HgI6PaTl2 (space group R3) / r2SCAN+rVV10 / effective mass of electrons in the (001) plane 20 m_0 / c-axis electron effective mass 16 m_0